When the (110) surface of tetragonal ZrMgN2 (I4_1/amd) (film thickness 4.7 Å) is calculated with mTASK, the theoretical minimum direct energy gap is 1.155 eV. When the (100) surface of tetragonal GaIn4NAs4 (I-4) (film thickness 9.1 Å) is calculated with HSE06, the theoretical minimum direct energy gap is 1.587 eV.